DFT results

With HSE06, we obtain for a Ge dangling bond (backed by two Ge and one Si) with B in place of the Ge near the interface of SiO2 on relaxed Si0.25Ge0.75(001) (0.5 Å into the Si0.25Ge0.75 from interface 2) (remark: one site in one model; not checked against measurements) a passivation reaction energy (negative if exothermic) exchanging atoms with α-rhombohedral B and Ge (Fermi level at mid-gap of Si0.25Ge0.75) of 1.12 eV.